DFT results

Formula; Space group; Case; Theory; Remark; Top optical phonon [cm-1]
hexagonal ScZn₂; P6/mmm, #191; -2% isotropic strain within the (0001) plane; GGA-PBEsol; without LO-TO splitting; 249